DFT results

## Nb₃VSe₆ (P6₃22, hexagonal)
DFT (r2SCAN) results
distance between the nearest vanadium and selenium atoms: 2.55 Å
distance between the nearest niobium and selenium atoms: 2.60 Å